Calculated properties

Task: estimate the r2SCAN+rVV10 result for PrMg(110) (Pm$\bar{3}$m)/LaAlO$_{3}$(10$\bar{1}$4) (R$\bar{3}$c) (remark: this method failed a lab check: work of separation).
Answer: interface separation energy 2.40 J m-2

Q: What does HSE06 give for CoSi$_{2}$(001) contact to Si(001) with Co at half-monolayer coverage and germanium substituted for silicon at the interface (1.69×10¹⁴ per cm²) (remark: the contact is strongly strained; an idealized interface; the same calculation in r2SCAN failed its lab check)?
A: The energy change on moving the impurity from the main interface site to a substitutional site in the silicon interior is 0.02 eV, the site energy when replacing a host atom in the third silicon atomic layer, with the main interface site taken as zero is 0.00 eV, the E$_{rel}$ (substitutional, Si atomic layer 2, main interface site = 0) is 0.01 eV and the energy at the Si site in bulk CoSi$_{2}$ relative to the main interface site is 0.61 eV.

Task: estimate the r2SCAN+rVV10 result for SrMoO$_{4}$(001) (I4$_{1}$/a)/BaWO$_{4}$(001) (I4$_{1}$/a).
Answer: interface separation energy 1.27 J m-2, shortest interatomic distance across the interface 2.56 angstrom and interfacial dipole 0.35 eV

Task: estimate the HSE06 + SOC result for the junction between AlGaAs (Al fraction 0.3125) and In$_{0.0625}$Al$_{0.5625}$Ga$_{0.375}$As$_{0.75}$P$_{0.25}$ on GaAs(001).
Answer: ΔE$_{c}$ (second layer relative to the first layer) -0.023 eV, ΔE$_{v}$ (first layer relative to the second layer) 0.231 eV, calculated E$_{g}$(first layer) 1.718 eV and calculated E$_{g}$(second layer) 1.926 eV